crystal & space group & case & method & remark & a_iso(⁹¹Zr) [MHz] \\
\hline
monoclinic zirconium(IV) oxide & - & niobium–lanthanum defect pair (Nb_Zr–La_Zr), charge +1, spin 1/2, about C1 symmetry, nucleus: Zr with 7 O at 2.03 to 2.51 Å, 2.51 Å from the atom with the most spin & DD-PBE0 on HSE06 geometries & a lower, rearranged state exists; the isotropic part is numerically unsure by about 3 MHz; the isotropic part lacks core polarization & 12.7 \\
orthorhombic hafnium(IV) oxide (HfO2) & Pca2_1, no. 29 & zirconium–yttrium defect pair (Zr_Hf–Y_Hf), charge 0, spin 1/2, about C1 symmetry, nucleus: Zr with 7 O at 2.04 to 2.25 Å, part of the defect, 4.38 Å from the atom with the most spin & DD-PBE0 on HSE06 geometries & the isotropic part is numerically unsure by about 3 MHz; the electron may be partly the host's own; the isotropic part lacks core polarization & -0.20 \\
beta-gallium sesquioxide & C2/m, no. 12 & zirconium–beryllium defect pair (Zr_Ga–Be_Ga), charge +1, spin 1/2, on the Ga site with 4 O at a mean 1.84 Å and the Ga site with 6 O at a mean 2.00 Å, about C1 symmetry, nucleus: Zr with 6 O at 2.02 to 2.16 Å, part of the defect, 4.69 Å from the atom with the most spin & HSE & the isotropic part is numerically unsure by about 3 MHz; the isotropic part lacks core polarization & -0.05 \\
HfZrO4 & Pc & Al on Zr's site next to La on Zr's site, polar orthorhombic phase, Hf and Zr in alternate (001) planes, charge -1, spin 1/2, about C1 symmetry, nucleus: Zr with 7 O at 2.06 to 2.22 Å, 2.15 Å from the atom with the most spin & r2SCAN on HSE06 geometries & this charge is never the stable one; the isotropic part is numerically unsure by about 3 MHz; the isotropic part lacks core polarization; in a test radical the isotropic part was over 25% off the all-electron value & 6.63 \\